As measured, Ba0.5Sr0.5TiO3 (alloy, Pm-3m) has an optical gap of 3.05 eV (film, spin-coated at 5500 rpm on Si(100), annealed 850 C, reflectance Tauc plot). According to DFT-PBEsol, neutral interstitial H in BaSrTi<sub>2</sub>O<sub>6</sub> (BST 50/50) (space group I4mm, no. 107) (30 atoms per supercell) has a calculated widest band gap in the vicinity of the Fermi level of 1.976 eV and a calculated energy gap between occupied and unoccupied states of 0.000 eV.